Calculated properties

Calculations on Cs2NaInH6 (Fm-3m) with PBEsol yield a theoretical minimum direct band gap of 1.637 eV.
With PBEsol, we obtain for In₃AlO₆ (P6̄m2, hexagonal) (uniaxial ε_[112̄0] = +1.6%, ε⊥ = 0) a theoretical minimum direct band gap of 1.561 eV.